According to r2SCAN+rVV10, the band of the Si-O stretch of OH bonded to Si (mixed with the motion of the slab's own bonds; bend of OH bonded to Si; 5 modes per cell) at the reacting site before the step Hf-O-H* + TiCl4 → Hf-O-TiCl3* + HCl (earlier: HfCl4 binds at O-H and loses Cl as HCl, then H2O replaces the grafted group's Cl with OH, releasing HCl (three times)) on hydroxylated α-cristobalite SiO<sub>2</sub>(101) (single silanols, 4.9 OH/nm²) (A<sub>cell</sub> = 1.6 nm²) has an average length of the bonds undergoing the stretching vibration of 1.620 Å, a Cartesian force constant of the bonded pair projected onto the bond axis of 27.8 eV/Å² and a contribution of the assigned motion to the band of 65 %.